Simulation summary

formula; symmetry; theory; result
ScZrBi; I4/mmm; r2SCAN+rVV10; average volume per atom 24 Å3/atom
Zr₆PtBi₂; P6̄2m, #189; r²SCAN; "crystal density 9.40 g/cc; formation energy ΔE_cp relative to the most competing phases -55 meV/atom; cohesive energy per atom 5.54 eV/atom; N(E_F) 0.63 per eV per atom"
CoZn₃; P6₃/mmc, #194; r²SCAN; "crystal density 8.27 g/cc; formation energy ΔE_cp relative to the most competing phases 58 meV/atom; cohesive energy per atom 2.29 eV/atom; N(E_F) 0.39 per eV per atom"
CuAg; P4/mmm, #123; r²SCAN; average volume per atom 14 Å3/atom